DFT results

Calculations on MoS$_{4}$Se$_{2}$W$_{2}$ in P-6m2 with rVV10 (remark: without LO-TO splitting) yield a highest Γ-point phonon frequency of 409 cm^-1.